Computed values

Compound  Space group  Functional  Remark  Mixing energy relative to CsZnP and CsZnAs in the P63/mmc structure [meV atom⁻¹]
Cs₂Zn₂AsP  C2/m, #12  r²SCAN-L  doubtful: it includes the strain energy of another functional's geometry  3.429